PBEsol+DMFT gives tetragonal CdMnSi (space group No. 129) a largest lasting magnetic moment of any d shell in the paramagnetic regime of 2.098 μ_B and a largest instantaneous d-shell magnetic moment of 2.696 μ_B.